DFT results

* trigonal GeSb4Te7: HSE06@PBE (remark: doubtful: the step to a band edge, which was taken from another method's bands, may not hold here) calculated band gap 0.27 eV [experimental value: GeSb4Te7 (amorphous): optical gap = 0.5 eV (film, optical transmission)]
* ordered Cd0.5Hg0.5I2, 2D sheet: HSE06 calculated band gap 2.22 eV
* InGaAs2 (P3m1): revPBE+D3(BJ) calculated band gap 0.00 eV [experimental value: Ga0.5In0.5As (alloy, F-43m): band gap = 0.72 eV (polycrystal, 300 K, direct, n = 5e16 to 2.5e18 cm-3, photoconductivity)]
* tetragonal ordered Hf0.75Zr0.25Se2 (P-42m): RPBE calculated band gap 0.48 eV
* rutile SnO2, at 4.5 GPa: GW (G0W0@PBE) calculated band gap 2.43 eV [experimental value: SnO2 (rutile, P42/mnm) at ambient pressure: band gap = 3.5 eV]
* tetragonal ordered Zr0.25Ti0.75O2 (P-4m2), +2.4% biaxial strain in the (001) plane, other dimensions held: PW91 calculated band gap 1.96 eV
* tetragonal Cu3In4 (I4/mmm), +3% biaxial strain in the (100) plane: r2SCAN calculated band gap 0.00 eV
* orthorhombic AlB2P3 (Amm2): LDA calculated band gap 0.82 eV